{"compound": "wolframite-type indium orthovanadate", "space_group": "P2/c", "system": "In_V defect, defect formation energy minimized over growth conditions", "method": "r2SCAN with HSE06 band edges", "remark": "further charges may be stable", "formation energy at the VBM for charge state -1 [eV]": 5.16, "formation energy at the VBM for charge state -2 [eV]": 6.13}
{"compound": "NaCl-type magnesium selenide", "system": "As_Se defect", "method": "r2SCAN with HSE06 band edges", "remark": "further charges may be stable", "number of unpaired electrons in the +3 charge state": 0.00, "number of unpaired electrons in the +1 charge state": 0.00, "number of unpaired electrons in the 0 charge state": 1, "number of unpaired electrons in the -1 charge state": 0.00}
{"compound": "GaSr3N3", "space_group": "P6_3/m", "system": "Gd_Sr defect", "method": "HSE06", "remark": "4f levels left out", "transition level ε(+/0) measured from the VBM [eV]": 1.41, "donor ionization energy (+/0) [eV]": 0.02}
{"compound": "monoclinic hafnium dioxide", "space_group": "P2_1/c", "system": "Si_Hf–Ti_Hf center", "method": "HSE06", "remark": "the host may rearrange around Si_Hf–Ti_Hf(+2)", "E_bind (> 0 is attractive) for (Si_Hf-Ti_Hf)^2+ formed from Si_Hf^+ + Ti_Hf^+ [eV]": 0.42}
{"compound": "BaSn0.25Mo0.75O3", "space_group": "P4/mmm", "system": "substitutionally disordered alloy", "method": "r2SCAN+U", "cell volume per atom [Å³/atom]": 13.8}
{"compound": "Ni5O8", "space_group": "C2/m", "system": "(110) surface, ending in O over O and Ni", "method": "r2SCAN+U", "E_surf [J m⁻²]": 1.21}
{"compound": "Mg3NF3", "space_group": "Pm-3m", "system": "(100) facet, outermost layer Mg2NF, subsurface MgF2, from the bulk band edges", "method": "HSE06", "IP [eV]": 5.76}
{"compound": "Sc4SiSe3", "space_group": "I4/mmm", "system": "(101) facet, outermost layer ScSe, subsurface ScSi and, on the other side, outermost layer ScSe, subsurface ScSe and ScSi", "method": "r2SCAN", "mean surface energy γ [J m⁻²]": 0.88, "mean direction-averaged surface stress (tensile positive) [N/m]": 1.1}
{"compound": "BiYbCl6", "space_group": "C2", "method": "r2SCAN+rVV10", "E above hull [meV/atom]": 14, "E_coh per atom [eV atom⁻¹]": 3.38, "mass density [g/cc]": 4.14, "heat of formation with spin-orbit effects included [eV atom⁻¹]": -1.759}
{"compound": "Al4Pt4Ba3", "space_group": "Cmcm", "system": "(110) facet, outermost layer Ba, subsurface Pt", "method": "r2SCAN", "E_surf [J m⁻²]": 0.70}
{"compound": "MoSeTe", "space_group": "P6_3/mmc", "system": "substitutionally disordered alloy", "method": "r2SCAN+rVV10", "alloy mixing energy E_mix [meV/atom]": 14.8, "mixing enthalpy interaction parameter [eV per shared site]": 0.089, "mass density [g/cc]": 7.16, "unit-cell volume increase over the Vegard value [%]": 1.4}
{"compound": "Mo3Fe2AgO12", "space_group": "P-1", "system": "(010) facet, outermost layer O, subsurface O and AgO", "method": "r2SCAN+U", "on-site magnetic moment μ of the outermost Fe atoms [μB]": 3.42}
{"compound": "cuprokalininite (copper thiochromite)", "system": "(111) facet, outermost layer half a plane of Cr, subsurface Cu", "method": "r2SCAN", "average surface stress (f_xx + f_yy)/2 (positive in tension) [N/m]": -0.4}
{"compound": "BiInO3", "space_group": "Pna21", "system": "Sn on In's site, in the growth that favours it most", "method": "r2SCAN with HSE06 band edges", "remark": "further charges may be stable", "defect formation enthalpy with the Fermi energy at midgap [eV]": 0.17}
{"compound": "Al2CS", "space_group": "I-42d", "system": "Co_Al defect, defect formation energy minimized over growth conditions", "method": "r2SCAN with HSE06 band edges", "formation energy at the VBM for charge state +3 [eV]": 2.40, "formation energy at the VBM for charge state +2 [eV]": 2.08, "formation energy at the VBM for charge state +1 [eV]": 2.31, "formation energy at the VBM for charge state 0 [eV]": 3.08, "formation energy at the VBM for charge state -1 [eV]": 4.83, "formation energy at the VBM for charge state -2 [eV]": 8.12}
{"compound": "KIO4", "space_group": "I41/a", "system": "F on O's site", "method": "r2SCAN with HSE06 band edges", "transition level ε(+/0) measured from the VBM [eV]": 2.38, "donor ionization energy (+/0) [eV]": 2.06, "acceptor ionization energy (0/-) [eV]": 2.66, "transition level ε(0/-) measured down from the CBM [eV]": 1.77}
{"compound": "Ga0.633Ru0.367P", "space_group": "F-43m", "system": "random alloy", "method": "r2SCAN", "mean nearest-neighbour Ga–P distance [Å]": 2.37, "mean nearest-neighbour Ru–P distance [Å]": 2.26}
{"compound": "Ta5B2P", "space_group": "I4/mcm", "system": "(001) facet, outermost layer half a plane of P, subsurface 2 Ta", "method": "r2SCAN", "E_surf [J m⁻²]": 2.60}
{"compound": "cuspidine (Ca4Si2O7F2)", "system": "P_Si defect, 4e site at (0.35, 0.69, 0.88), most favorable growth conditions for the defect", "method": "r2SCAN with HSE06 band edges", "defect formation enthalpy with the Fermi energy at midgap [eV]": -0.22}
{"compound": "protactinium(IV) chloride (PaCl4)", "space_group": "I4_1/amd", "system": "V_Pa^0 defect, Pa-rich growth conditions", "method": "r2SCAN+rVV10", "unrelaxed defect formation energy [eV]": 10.10, "change in net magnetisation [μB]": 3}
{"compound": "BaGe2F6", "space_group": "C2/c", "system": "(11-1) surface, ending in F over Ge (out of GeF), F (out of GeF), F and Ge", "method": "r2SCAN", "energy of occupied surface states above the valence band maximum [eV]": 0.30, "average surface stress (f_xx + f_yy)/2 (positive in tension) [N/m]": 0.1}
{"compound": "spinel tin(IV) nitride", "space_group": "Fd-3m", "system": "P_N defect", "method": "r2SCAN with HSE06 band edges", "remark": "further charges may be stable", "photoluminescence linewidth at 300 K for recombination of a valence-band hole with the defect in charge state 0 [eV]": 0.33}
{"compound": "wurtzite zinc(II) sulfide", "space_group": "P6_3mc", "system": "Zn_i defect, defect formation energy minimized over growth conditions", "method": "r2SCAN with HSE06 band edges", "remark": "further charges may be stable", "defect formation enthalpy with the Fermi energy at midgap [eV]": 2.57}
{"compound": "InSb2S4F", "space_group": "C2/m", "system": "(10-1) facet, outermost layer S, subsurface SbF, from the bulk band edges", "method": "HSE06", "EA [eV]": 4.12}
{"compound": "AlPS4", "space_group": "P-42c", "system": "interstitial H, in the growth that favours it most", "method": "r2SCAN+rVV10 with HSE06 band edges", "remark": "further charges may be stable", "formation energy at the VBM for charge state +1 [eV]": 0.07, "formation energy at the VBM for charge state 0 [eV]": 1.98, "formation energy at the VBM for charge state -1 [eV]": 3.89}
{"compound": "Nb3B2", "space_group": "P4/mbm", "system": "dilute Zr_Nb defect", "method": "r2SCAN", "remark": "with a chemical potential of -0.16 eV for the replaced atom", "E_sol relative to the pure solute element [eV]": 0.28}
{"compound": "lanthanum tantalum oxynitride (LaTaON2)", "space_group": "Fmmm", "method": "r2SCAN", "cell volume per atom [Å³/atom]": 13.1}
{"compound": "olivine-type calcium thiosilicate", "system": "(121) facet, outermost layer S, subsurface 2 S, from the bulk band edges", "method": "HSE06", "IP [eV]": 6.92}
{"compound": "Nb3CoS6", "space_group": "P6_322", "system": "V_S^0 defect, S-rich growth conditions", "method": "r2SCAN", "E_form [eV]": 3.46}
{"compound": "Sr2PdSb2", "space_group": "C2/m", "system": "(001) surface, ending in Sb over Sr", "method": "r2SCAN+rVV10", "average surface stress (f_xx + f_yy)/2 (positive in tension) [N/m]": 1.4}
{"compound": "rhombohedral aluminum trifluoride", "system": "Si_Al defect", "method": "r2SCAN with HSE06 band edges", "transition level ε(+/-) measured from the VBM [eV]": 8.79, "transition level ε(+/-) measured down from the CBM [eV]": 1.72}
{"compound": "α-arsenic(III) telluride", "system": "F_Te defect, 4i site at (0.28, 0, 0.34), under the growth conditions most favorable for the defect", "method": "r2SCAN+rVV10 with HSE06 band edges", "defect formation enthalpy with the Fermi energy at midgap [eV]": 0.88}